crystal	space group	method	result
Ti5MoBi2	No. 139	r2SCAN meta-GGA	volume-normalized absorption cross section of a small nanosphere in water (400–700 nm) 11 μm²/μm³; volume-normalized absorption cross section of a small nanosphere in water (700–1350 nm) 4.2 μm²/μm³
LaRhP	No. 198	r2SCAN meta-GGA	P-site Vzz -0.53 ×10²¹ V/m²; EFG asymmetry parameter η at the P site 0.00
Ca2PdAu3	Pmm2	r2SCAN meta-GGA	bulk resistivity times mean free path along the axis where the product is largest 22.7 ×10⁻¹⁶ Ω m²
Sr2CuFeO3S	P4/nmm	r2SCAN meta-GGA	average Bader charge of Sr 1.57 e; average Bader charge of Cu 0.43 e; average Bader charge of Fe 1.71 e; average Bader charge of O -1.36 e; average Bader charge of S -1.18 e
TiV3Ga2C2	No. 156	r2SCAN meta-GGA	modulus of elasticity in shear 128 GPa; tensile modulus 310 GPa; Poisson ratio 0.21; mass density 6.21 g/cm³; bulk modulus under hydrostatic loading 181 GPa; AU 0.04
Mn2TaAl	No. 123	r2SCAN meta-GGA	volume-normalized absorption cross section of a small nanosphere in water (400–700 nm) 13 μm²/μm³; volume-normalized absorption cross section of a small nanosphere in water (700–1350 nm) 5.6 μm²/μm³
NaAg2SbBr8	No. 10	r2SCAN+rVV10	Ag local moment 0.10 μ_B
Na2Tm2B2TeO10	No. 14	r2SCAN meta-GGA	conduction-band effective mass 0.70 m0
CeNpBr6	No. 12	HSE06 hybrid DFT	calculated min. direct gap 3.38 eV
Na3Sr2YbBi3	No. 38	r2SCAN+rVV10	ωp 0.44 eV; root-mean-square Fermi velocity 2.14 ×10⁵ m/s; plasma frequency along the direction where it is lowest 0.34 eV; highest plasma frequency ωp in any direction 0.60 eV; resistivity scaling figure of merit ρλ for the best axis 639 ×10⁻¹⁶ Ω m²
K2CaHgCl6	No. 146	r2SCAN+rVV10	E above hull 44 meV/atom; cohesive energy per atom 3.27 eV per atom; mass density 3.13 g/cm³; energy of formation including the spin-orbit interaction -1.998 eV per atom
BaGdAuSe2S	No. 63	HSE06 hybrid DFT	calculated min. direct gap 2.33 eV; calculated band gap including spin-orbit coupling 1.95 eV